| compound | space group | case | theory | remark | result |
|---|---|---|---|---|---|
| Y₂SnMoO₈ | I4̄ | - | r²SCAN | doubtful | electron band mass 3.58 m0 |
| Rb₂PtSe₂ | Immm | +3.6% biaxial strain in the (100) plane | PET-OMat-S (machine-learned potential) | - | strain-induced change in total energy 11.50 meV per atom; mean biaxial stress (tension positive) 1.575 GPa |
| Ag₃Ga | Pm3̄m | +1.6% biaxial strain in the (111) plane | LDA | without LO-TO splitting | highest Γ-point phonon frequency 177 cm-1 |
| YCuSnS₃ | P2₁/m | - | GGA-PBEsol | without LO-TO splitting | highest Γ-point phonon frequency 302 cm-1 |